First-principles data

At the ωB97M-V/SMD//B3LYP-D4 with 12 explicit outer waters level, the proton dissociation step [Al(H2O)6]^3+ <=> [Al(OH)(H2O)5]^2+ + H^+ in water (remark: this method missed its lab check; the method's mean absolute error on like measurements is 1.6 log units) shows a pKa at 25 °C of 3.7 and a standard Gibbs energy of reaction at 25 °C of 21.0 kJ/mol.
According to r²SCAN, ordered B-for-Al substitution (1 per 8 Al sites) in aluminium nitride (AlN) [P6_3mc] (wurtzite, charge-neutral Al7BN8 supercell, space group P3m1, (10-10)[-12-10] shear, other stress components relaxed) has a strain normal to the plane (at 12.6% shear strain) of 1.3 %.